{"compound": "GeSb₄Se₄", "space_group": "P-3m1, trigonal", "system": "As incorporated on the Ge sublattice (As_Ge), 1-in-4 replacement", "method": "MACE-MPA-0 (machine-learned potential)", "remark": "doubtful: it includes the strain energy of another functional's geometry", "energy of substitution [eV]": 0.7}